crystal	system	functional	remark	log10(R_Ru(0001)/R_SiO$_2$) for uptake at 150 °C	log10(R_Ru(0001)/R_SiO$_2$) for uptake at 250 °C	log10(R_Ru(0001)/R_SiO$_2$) for uptake at 350 °C
bare ruthenium(0001) versus amorphous SiO$_2$, OH coverage 4.1 nm⁻²	initial uptake of dicarbonyl(methylcyclopentadienyl)(nitrosyl)molybdenum with no inhibitor, precursor pressure of 10 Pa	transition-state theory on rev-vdW-DF2//r²SCAN+rVV10 (no better than guessing on published processes)	this method missed its lab check on sticking probabilities; first steps on ideal surfaces, not a film's selectivity; one patch of a glass that a learned potential made; the slab has a lower form; this approach missed its lab check on selectivity; uptake on Ru(0001) may be too high	15.3	13.4	12.0